According to HSE06, CuGaGeSiAs<sub>4</sub> in I-4 has a computed band gap of 1.1 eV.
At the r²SCAN level, Tb<sub>4</sub>Sc<sub>3</sub>Se<sub>7</sub> in R-3m shows a density of 7.01 g/cm3, a decomposition energy (negative if stable) of 24 meV atom⁻¹ and a density of states at the Fermi level of 0.50 per eV per atom.
At the r²SCAN level, BaAgCuSiTe<sub>4</sub> in Cc shows a B<sub>0</sub> of 34 GPa.
According to r2SCAN+rVV10, the (0 1 -1) ReB<sub>2</sub>S<sub>4</sub> surface in P-1 has a surface energy of 0.5 J/m2.
According to r²SCAN, Mg<sub>2</sub>CoH<sub>6</sub> in Fm-3m (remark: the magnetic order is undecided) has a net magnetic moment μ of 0.1 μB/atom.
At the r2SCAN+rVV10 level, the (100) surface of Tl2PdAs2Se5 in C2/c shows a surface energy of 0.2 J/m2.
At the r²SCAN level, La<sub>2</sub>IrO<sub>6</sub> in P2<sub>1</sub>/c shows a density of 7.12 g/cm3, a decomposition energy (negative if stable) of -31 meV atom⁻¹ and an atomization energy per atom of 6.03 eV/atom.
According to r2SCAN+rVV10, the (0001) surface of Zn(NO3)2 in R-3 has a surface energy of 0.1 J/m2.
According to r²SCAN, Ni<sub>4</sub>BeSi in C2/m has a net magnetic moment μ of 0.0 μB/atom.
At the r2SCAN+rVV10 level, Ag<sub>3</sub>InGa<sub>2</sub>Se<sub>6</sub> in I-4 shows a lattice thermal conductivity κ<sub>a</sub> at 300 K from r2SCAN BTE calculations of 0.51 W m⁻¹ K⁻¹, a b-axis lattice thermal conductivity at 300 K from the Boltzmann transport equation with r2SCAN of 0.51 W m⁻¹ K⁻¹, a phonon thermal conductivity along the c axis at 300 K from r2SCAN Boltzmann transport calculations of 0.43 W m⁻¹ K⁻¹, a phonon MFP at 50% of cumulative κ<sub>L</sub> at 300 K from the Boltzmann transport equation with r2SCAN of 3.0 nm, an isotropic average of the lattice thermal conductivity tensor at 300 K without isotopic disorder (phonon Boltzmann equation, r2SCAN meta-GGA) of 0.48 W m⁻¹ K⁻¹ and a four-phonon contribution to the total scattering rate of heat-carrying phonons at 300 K (BTE, r2SCAN) of 32.0 %.
At the r²SCAN level, V2MoGe2 in P4/mbm shows an average volume per atom of 14 A^3/atom.
At the r2SCAN+U level, O1-NiO2 in P-3m1 shows a net magnetic moment μ of 0.0 μB/atom.
At the r²SCAN level, beta-aluminium titanate shows a density of 3.72 g/cm3, a decomposition energy (negative if stable) of 23 meV atom⁻¹ and an atomization energy per atom of 6.55 eV/atom. When it is measured, the density is 3.68 g/cm³ (theoretical full density).
At the r2SCAN+rVV10 level, the (1 0 1) Zn<sub>3</sub>Ga<sub>2</sub>Te<sub>4</sub> surface in Pmm2 shows a surface energy of 0.6 J/m2.
At the r²SCAN level, CsBa7Ta4Nb4O24 in P4mm shows a shear modulus G of 103 GPa and a modulus of elasticity of 262 GPa.
According to r²SCAN, Ba<sub>5</sub>CaP<sub>3</sub> in P31m has an enthalpy of formation of -1.0 eV/atom.
At the Boltzmann equation in r2SCAN+rVV10 level, CsTiNbO<sub>5</sub> in Pnma (temperature: 300) shows an average lattice thermal conductivity at 300 K (r2SCAN+rVV10) of 2.68 W m⁻¹ K⁻¹, a minimum principal component of κ<sub>ph</sub>(300 K) from the BTE at the r²SCAN level of 1.10 W m⁻¹ K⁻¹, a highest-to-lowest directional ratio of lattice thermal conductivity κ<sub>l</sub> at 300 K obtained by solving the BTE with r2SCAN force constants of 4.51, a mean ratio of phonon line width to phonon frequency at 300 K (DFT-BTE, r2SCAN) of 2.67 % and a relative coherence contribution to the lattice thermal conductivity at 300 K (BTE, r2SCAN) of 14.19 %.
At the isotropic Eliashberg theory in r2SCAN level, ZrNb<sub>7</sub> in Im-3m shows a superconducting transition temperature from isotropic Eliashberg theory of 19.0 K.
According to r2SCANh, Cd2Sn2GeTe3SeS in P3m1 has a high-frequency dielectric constant of 14.04, a wavenumber of the lowest optical phonon at the Γ point of 22 cm^-1 and a highest zone-centre phonon wavenumber with the longitudinal-optical (LO) correction of 270 cm^-1.
According to r²SCAN, Sc5Hf2N7 in C2/m has an average volume per atom of 11 A^3/atom.
According to r2SCAN+rVV10, MgZn(CN<sub>2</sub>)<sub>2</sub> in I-42d has an enthalpy of formation of -0.4 eV/atom.
According to r2SCAN+rVV10, Tl2SeO3 in P-3m1 has an average volume per atom of 20 A^3/atom.
At the HSE06 level, hexagonal yttrium monoaluminate in P6<sub>3</sub>/mmc shows a computed band gap of 5.3 eV.
At the r2SCAN+rVV10, from the optical spectrum level, Ba5Zr2Ti2WN10 in P4 (wavelength: 1550, thickness: 10) shows a free-carrier plasma frequency ω<sub>p</sub> of 1.93 eV.
At the r2SCAN+U level, the (110) surface of FeF3 in Pm-3m (remark: may be polar) shows a surface energy of 1.7 J/m2.
According to r²SCAN, LiAgSc<sub>2</sub>S<sub>4</sub> in Imma has a density of 3.68 g/cm3, a decomposition energy (negative if stable) of 22 meV atom⁻¹ and an atomization energy per atom of 4.74 eV/atom.
At the r²SCAN level, MgSn<sub>3</sub>Sb<sub>3</sub>As in Pm-3m shows an enthalpy of formation of 0.0 eV/atom.
At the anisotropic Eliashberg theory in r2SCAN level, Be<sub>4</sub>Si<sub>2</sub>C<sub>5</sub> in P-3m1 shows an anisotropic Eliashberg T<sub>c</sub> (r2SCAN) of 9.9 K.
At the r²SCAN level, Sc6N7 in P-3m1 shows a shear modulus G of 145 GPa and a modulus of elasticity of 351 GPa.
According to r2SCAN+U, V<sub>2</sub>SiO<sub>4</sub> in Imma has an average volume per atom of 10 A^3/atom.
According to PBEsol, YTh3Si8 in P-4m2 has a net magnetic moment μ of 0.0 μB/atom.
At the r2SCAN with independent particles and HSE06's gap, where absorption reaches 1 per μm level, Ca<sub>9</sub>Hg<sub>11</sub>O<sub>20</sub> in P-1 (gap: HSE06, wavelength: 589, thickness: 500) (remark: 0.74 eV above the gap) shows a photon energy at which the absorption coefficient reaches 1 μm⁻¹ of 4.58 eV.